Computed values

According to HSE06, B2 MnPd ((110) biaxial strain, ε = +2%) (remark: not the ground state) has a magnetic moment of 2.4 μB/atom. At the r2SCAN level, ZrPd2Au (I4/mmm) (at 20 GPa) (remark: without LO-TO splitting) shows an ω$_{max}$(Γ) of 215 cm⁻¹. At the LDA level, AgIn$_2$AsTe$_2$ (I-4m2, no. 119) (remark: doubtful: it includes the strain energy of another functional's geometry) shows a formation energy per atom of -0.2 eV per atom. According to r2SCAN, Ti4PdAg3 (P4/mmm) has a formation energy per atom of 0.0 eV per atom.